| formula | symmetry | case | theory | calculated bandgap energy [eV] | expt. |
|---|---|---|---|---|---|
| InGaO3 | R-3 | (0001) surface, 9.3 Å film | HSE06@PBE | 3.59 | bulk InGaO3 (β-Ga2O3 type, C2/m): band gap 3.3 eV (approximate) |